DFT results

According to HSE06-D3(BJ)//r²SCAN+rVV10, the reaction O-H* + Si2H6 → O-SiH3* + SiH4 (first ligand exchange) on (1̄11) surface of monoclinic HfO₂, hydroxylated with 2.3 terminal and 2.3 bridging OH per nm² (1.31 nm² cell) (remark: r2SCAN+rVV10 missed its lab check on barriers) has an activation barrier (from the adsorbed state) of 0.73 eV, a transition-state energy (relative to the separated reactants) of -0.14 eV, a reverse barrier (from the adsorbed products) of 1.60 eV and an overall barrier (largest rise from any state to a later one, desorption included) of 0.73 eV.

According to transition-state theory on PBEsol with r²SCAN+rVV10's prefactor, a single Ti adatom on 3%-biaxially-tensile-strained monolayer MoS₂ (remark: the same calculation in r2SCAN+rVV10 missed its lab check on barriers; assumes that the spin changes freely along the path; functionals disagree on its spin) has a rate per path of hopping in the easiest direction (25 °C) of 0.0039 s⁻¹, a rate per path of hopping in the easiest direction (100 °C) of 4.2 s⁻¹, a rate per path of hopping in the easiest direction (250 °C) of 12000 s⁻¹ and a rate per path of hopping in the easiest direction (400 °C) of 960000 s⁻¹.

According to LC-ωPBE-D3(BJ)/SMD//B3LYP-D4, the reaction of HF₂⁻ with Si(CF₃)(OH)₂-OSiH₃ in water that breaks the Si-O bond (cluster model of a low-k film or silane monolayer) (3 further explicit waters, etchant at 1 mol/L, associative path) (remark: this method missed its lab check) has a Gibbs energy barrier at 25 °C (largest rise from the reactants or any minimum reached first) of 33.6 kJ/mol and a log10 of the Eyring rate per bond in s⁻¹ (25 °C, 1 mol/L of etchant) of 6.9.

According to optB88-vdW//rev-vdW-DF2, CH₄ on Rh(100) (remark: the same calculation in rev-vdW-DF2 missed its lab check on binding energies) has a harmonic free energy of adsorption at 10 Pa (200 °C) of 0.59 eV, a harmonic free energy of adsorption at 10 Pa (300 °C) of 0.74 eV and a harmonic free energy of adsorption at 10 Pa (400 °C) of 0.89 eV.

According to HSE06 on r²SCAN+rVV10 geometries, polar orthorhombic (Pca21) Hf0.5Zr0.5O2 with Ti on 12.5% of the cation sites (clamped to the polar phase's (001) plane at 0% biaxial strain, in its own lowest orientation, one quasi-random Hf14Zr14Ti4O64 cell) (remark: not checked against measurements) has an energy relative to the polar Pca21 film of 0.0 meV per formula unit.

According to r²SCAN ΔSCF on r²SCAN+rVV10 geometries, a Ru atom (bonded to H and 5 C, and to O and 3 Ru of the surface) of intact adsorbed (benzene)(1,3-cyclohexadiene)ruthenium on Ru(0001) surface with a 1/4 ML p(2×2) oxygen adlayer in hcp hollow sites (coverage 0.99 per nm²) (remark: not checked against measurements; partly dissociated, with a bond stretched by over 18%; at best metastable, as a reacted form is lower; less sure for a transition metal in a compound) has a core-level Ru 3d5/2 binding-energy shift (relative to Ru bonded to 10 C in gaseous Ru(C6H6)(chd), after adding the adsorbate-free surface's work function) of -0.46 eV, an initial-state part of the Ru 3d5/2 shift (relative to Ru bonded to 10 C in gaseous Ru(C6H6)(chd), after adding the adsorbate-free surface's work function) of 2.01 eV and a final-state (screening) part of the Ru 3d5/2 shift (relative to Ru bonded to 10 C in gaseous Ru(C6H6)(chd), after adding the adsorbate-free surface's work function) of -2.47 eV.

At the r2SCAN level, a Cl interstitial defect in cubic TiC [Fm3̄m, cubic] (Cl takes a site of C and pushes that atom out, under 1 bar each of HCl and H2, if no compound forms) (remark: not checked against measurements; the lowest interstitial has a host atom off its site, which may take a high barrier to reach) shows a log10 of the solubility in Cl atoms per host atom (100 °C) of -67.4, a log10 of the solubility in Cl atoms per host atom (400 °C) of -39.2 and a log10 of the solubility in Cl atoms per host atom (800 °C) of -26.0.

At the r²SCAN+rVV10 level, the reaction HF(g) → HF(surface, split or whole) on GaN(0001) with every outermost Ga singly capped (NH₂:NH₃ = 3:1), after adsorptive uptake of 1.9 HF nm⁻² (1.05 nm² cell) (remark: not checked against measurements; the polar slab has an unscreened field) shows a mean reaction energy (from zero up to this coverage) of -1.53 eV and a mean reaction energy (from 1.0 per nm² up to this coverage) of -1.43 eV.

According to r2SCAN, migration of the W interstitial in orthorhombic TiSi [Pnma, orthorhombic] (axes b < c < a) (remark: not checked against measurements) has an energy of the true interstitial above the lowest form, where it takes a host atom's site of 0.80 eV.

At the r²SCAN+rVV10 level, an unsupported 6-cation-layer (001) slab cleaved from ferroelectric o-HfO₂ (Pca21) (polar axis c, 1×2 cell, with 2 × (OH⁻ added on the positive face and H⁺ added on the negative face), doped with 1 Y for Hf and 1 interstitial H per 52 Å² cell, dopants in the middle layers) (remark: not checked against measurements; sensitive to the arrangement of H; the k-mesh can miss a band edge) shows an ionisation energy (polarization's negative face) of 7.35 eV, an electron affinity (polarization's negative face) of 2.80 eV and a calculated band gap (counting any surface states) of 4.55 eV.

According to PBEsol ΔSCF on HSE06 geometries, a Si atom (bonded to 4 O at 1.57 to 1.74 Å; 2.3 Å from the defect's centre; 2.3 Å into the amorphous SiO2 from the interface) at interstitial H (charge +1; 1.2 Å into the amorphous SiO2 from the interface) in a stack of SiO2 on Si0.75Ge0.25(110) strained to Si (remark: atoms' shifts narrowly missed their lab check; one small model of the interface; the frozen core made Si's shifts 12% too large in test molecules; includes this model's interface dipole) has a core-level Si 2p binding-energy shift (relative to the mean line inside the Si0.75Ge0.25 without the defect) of 4.39 eV, an initial-state part of the Si 2p shift (relative to the mean line inside the Si0.75Ge0.25 without the defect) of 2.40 eV and a final-state (screening) part of the Si 2p shift (relative to the mean line inside the Si0.75Ge0.25 without the defect) of 1.99 eV.

At the r²SCAN ΔSCF on r²SCAN+rVV10 geometries level, an N atom (in C6H18N3Ti; bonded to 2 C and Ti; one of 3 alike) of the adsorbed product of the step O-H* + Ti(NMe2)4 → O-Ti(NMe2)3* + HNMe2 on AlN(10-10), with one OH on each top Al and one H on each top N (coverage 1.08 per nm²) (remark: its lab check passed, but had no case like this; the surface is metastable, as it has a lower form; the product may have lower forms) shows a core-level N 1s binding energy (from the vacuum level of the adsorbate-free surface, calibrated to one measured line) of 402.84 eV, a core-level N 1s binding-energy shift (relative to the substrate's own line) of 1.06 eV, an initial-state part of the N 1s shift (relative to the substrate's own line) of 0.65 eV and a final-state (screening) part of the N 1s shift (relative to the substrate's own line) of 0.41 eV.

According to RPBE on r²SCAN geometries, interstitially incorporated Na in amorphous Zr₄₁Si₁₁N₄₈ (relaxed from the largest voids, mean over sites) (remark: the same calculation in r2SCAN missed its lab check; a learned potential made the glass; other atoms move most in some hops; single hops understate the barrier to diffusion) has a barrier of the easiest single hop of 1.38 eV and a solution energy at the easiest hop's saddle (against bulk Na) of 1.92 eV.

At the B2GP-PLYP-D3(BJ)//ωB97X-D3(BJ) level, the gas-phase ion-pair formation e⁻ + Fe(CO)4(NMe3) → Fe(CO)3(NMe3)⁻ + CO⁺ + e⁻ (remark: not checked against measurements; the double hybrid and the other functionals disagree) shows a thermochemical threshold energy at 0 K of 16.74 eV.

At the PBEsol on r²SCAN geometries level, a primary O recoil in Si₂N₂O (sinoite structure, axes c < b < a, bonded to 2 Si, 200-atom cell at 0 K, kicked about 3° off [100], 18° from pointing at a bonded neighbour, on a line that passes 0.5 Å from the Si atom 1.6 Å ahead, one trajectory after a recoil of 35.7 eV) (remark: not checked against measurements) shows an energy stored in the relaxed damage of 7.89 eV.

At the B3LYP-D4/C-PCM level, transition state 3 of H₃O⁺-promoted hydrolytic cleavage of the Ge-Se bond in the GeSe model cluster GeH₂(OH)-SeGeH₃, aqueous (3 further explicit waters, etchant at 1 mol/L, associative path; at this point: Ge-Se breaks and H transfer) shows a Ge-Se distance (bond to the leaving group) of 3.256 Å and a magnitude of the imaginary frequency of 438 cm-1.

At the r²SCAN-D4//ωB97X-D3(BJ) level, the protonolysis reaction Ti(OH)₂F₂(g) + H₂O(g) → Ti(OH)₃F(g) + HF(g) (remark: the same calculation in ωB97M-V missed its lab check on activation energies; the saddle lies below the separated products) shows an activation enthalpy at 298 K (from separated reactants, singlet path) of 17.8 kJ/mol.

At the harmonic transition-state theory on rev-vdW-DF2 level, the reaction Ru(CO)₄* → Ru(CO)₃* + CO* on Ru/Si-terminated CsCl-type RuSi(110) precovered with 14.4 Si per nm² (0.97 nm² cell) (remark: this method missed its lab check on clean surfaces' barriers; may be too fast, as any rise to the separated fragments isn't counted) shows a log10 of the reaction probability per collision from the gas (300 °C) of 0.0.

According to PBEsol on HSE06 geometries, Zr replacing Si paired with a Cu interstitial defect in α-quartz SiO₂ [P3₂21, trigonal] (charge 0, spin 1/2, about C1 symmetry, nucleus: O with 1 Si at 1.59 Å and 1 Zr at 2.00 Å, 2.44 Å from the atom with the most spin) (remark: this charge is never the stable one) has an isotropic ¹⁷O hyperfine coupling a of -42.3 MHz, an axial ¹⁷O hyperfine coupling b (A∥ = a + 2b) of -15.9 MHz, a quadrupole coupling eQVzz/h of ¹⁷O of -2.20 MHz and a net spin on the atom (in its Voronoi cell) of 0.113 electrons.

According to r²SCAN+rVV10, a bilayer of GaSe-type Ga2SSe (S-Ga-Ga-Se from the bottom) on GaSe in AbbA CaaC stacking (sites lettered from the bottom, anions in capitals, strained to a common lattice) (remark: not checked against measurements) has a valence band maximum relative to the vacuum above (at 0.14 of the way from Γ to K) of -5.674 eV, a share of the valence band maximum on layer 1 from the bottom of 62 %, a share of the valence band maximum on layer 2 from the bottom of 38 %, a conduction band minimum relative to the vacuum above (at M) of -3.658 eV, a share of the conduction band minimum on layer 1 from the bottom of 12 % and a share of the conduction band minimum on layer 2 from the bottom of 88 %.

According to PBE0-D3(BJ) on r²SCAN+rVV10 geometries, the reaction Hf-O + NH3 → Hf-NH2 + H-O of one molecule with one Hf-O bond in La₂Hf₂O₇ in non-crystalline form (at one 1.99 Å bond picked for a low product, with the attacked Hf bonded to 5 O, and the leaving O to 2 Hf and 2 La at angles of 95°, 124° and 127° to the bond) (remark: the same calculation in r2SCAN+rVV10 missed its lab check on reaction energies; a learned potential made the glass; other bonds change too; the search is unsure in glasses with a metal; the attacked bond doesn't fully break) has a reaction energy (from the free gas and the empty glass, negative if favourable) of -0.12 eV.

At the HSE06 level, carbon substituting for oxygen together with added hydrogen near the amorphous Al₂O₃/amorphous InGaZnO₄ interface (0.1 Å into the amorphous InGaZnO4 from interface 2) (remark: one site in one model; one charge is only metastable; the glass itself may hold the carrier; the defect moves or rebonds away from this site; its depth differs with its charge; this method missed its lab check) shows a transition level above valence band of amorphous InGaZnO4 (+3/-1) of 2.83 eV.

At the LAK on r²SCAN geometries level, a Ga atom (with a share of the trapped electrons; neighbours O at 1.84, 1.91 and 1.96 Å; nearest metal Ga at 2.54 Å; 3.81 Å from the defect) at an O vacancy holding one H (charge -1; as H on metal; the missing O was bonded to 2 In and 2 Ga; nearest metals Ga at 1.7 Å, Ga at 1.9 Å, In at 2.9 Å, In at 3.4 Å and In at 3.4 Å) in amorphous In-Ga-Zn oxide (In:Ga:Zn = 3:2:1) (remark: such values missed their lab check; a learned potential made the glass; it may ionize in a larger cell; metals trap two of the electrons, and in HSE06 such forms are almost never as stable as charge +1; includes a lasting rearrangement of the glass) shows a quadrupole coupling C_Q of ⁷¹Ga of 15.6 MHz and a field-gradient asymmetry η of 0.63.

According to LAK on r²SCAN geometries, an O atom (bonded to 3 In; 3.13 Å from the defect) at an O vacancy with one H 3.3 Å away (charge -1; as H on metal; the missing O was bonded to 2 Ga and 1 Zn; the metals nearest to the vacant site are Ga at 1.6 Å, In at 2.0 Å, Ga at 2.2 Å, Zn at 3.3 Å and In at 3.7 Å) in amorphous indium gallium zinc oxide with an atomic ratio of In:Ga:Zn = 10:1:1 (remark: such values missed their lab check; a learned potential made the glass; it may ionize in a larger cell; metals trap two of the electrons, and in HSE06 such forms are almost never as stable as charge +1; includes a lasting rearrangement of the glass) has a quadrupole coupling C_Q of ¹⁷O of 4.79 MHz.